- β-Ge₃N₄ [P6₃/m]: r²SCAN volume 12 Å³ per atom